At the DD-RSH-CAM level, Zr_Y in rhombohedral YOF (remark: this method missed its lab check on levels) shows a ZPL (h⁺ capture at q = 0) of 6.77 eV, a lattice reorganization energy λ (h⁺ capture, initial q = 0) of 1.54 eV, an average phonon energy for hole capture in charge state 0 of 67 meV, a lower bound on the HR factor for hole capture at charge 0 of 23.0, a classical barrier height E_b for nonradiative h⁺ capture at q = 0 of 4.44 eV and a PL peak position for radiative hole capture by the 0 charge state of 5.23 eV.

According to optB88-vdW//rev-vdW-DF2, the reaction TiCl4(g) + 1/2 Si2Cl6(g) + 7/2 H2(g) → TiSi(s) + 7 HCl(g) (remark: this method missed its lab check, putting depositions too far uphill) has a ΔE_elec of reaction of 5.93 eV, a Gibbs free energy of reaction at 200 °C and 1 bar partial pressure of each gas of 4.54 eV, a Gibbs free energy of reaction at 300 °C and 1 bar partial pressure of each gas of 4.25 eV and a Gibbs free energy of reaction at 400 °C and 1 bar partial pressure of each gas of 3.96 eV.

According to PBEsol on HSE06 geometries, the (Va_Zn + Ga_Zn) complex in zincite (ZnO) (charge 0, spin 1/2, about C1 symmetry, nucleus: Zn with 4 O at 1.93 to 2.00 Å, 2.0 Å from the atom with the most spin) has a quadrupole coupling constant of ⁶⁷Zn of 12.1 MHz and an atomic spin population (Voronoi partitioning) of 0.013 electrons.

At the r2SCAN+rVV10//rev-vdW-DF2 level, the reaction SiH* → H* + Si* on Mo/Si-terminated tetragonal MoSi2(110) (remark: not checked against measurements) shows a surface reaction energy ΔE, each adsorbate in its own cell of 0.05 eV.

According to DFT-r2SCAN, the Si adatom on Pd-terminated Fe2P-type Pd2Si(10-11) (ideal cut, lowest-energy termination) (remark: not checked against measurements; the vibrations may not be converged with the k-points; the crystal distorts easily, so it may depend on the cell; may be far off, as the crystal is nearly unstable; the path runs obliquely to this direction) has a ν_0 across [010] from the Vineyard formula of 5.6 THz.

At the RPBE on rescaled r2SCAN geometries level, a free-standing 1.77 nm thick (001) film of NbAs (I41md) (12 atomic layers, unlike faces with the top one Nb-terminated, with 8.3 H atoms/nm² adsorbed in an ordered layer on the top face, 300 K, current along the more conductive in-plane <100> axis) (remark: not checked against measurements; functionals differ widely on its moments) shows a width-normalized ballistic conductance at ΔE_F = -0.2 eV of 9.87 G₀/nm, a width-normalized ballistic conductance at ΔE_F = -0.1 eV of 10.3 G₀/nm, a width-normalized ballistic conductance at ΔE_F = +0.1 eV of 5.36 G₀/nm and a width-normalized ballistic conductance at ΔE_F = +0.2 eV of 3.46 G₀/nm.

According to rev-vdW-DF2, cleavage of hydrogen from surface-bound CH₃CHCH₃, with CH₃CCH₃ and H both staying adsorbed, on NiSi₂(111) terminated by silicon has a d(C–H) at the transition state for the bond being cleaved of 1.84 Å, a rigid-slab imaginary frequency at the first-order saddle point, given as a positive number of 718 cm^-1, a q_ads(TS), net Bader charge of -0.89 e and a zero-point vibrational energy correction to the forward reaction barrier of -0.19 eV.

At the r2SCAN+rVV10//rev-vdW-DF2 level, the reaction SiBr3I* → SiBr2I* + Br* on Si-terminated C54-TiSi2(111) (remark: the same calculation in rev-vdW-DF2 missed its lab check) shows a forward barrier E_a,fwd, referenced to the adsorbed reactant of 0.42 eV and an E_a,app (from the gas-phase reactant) of -0.09 eV.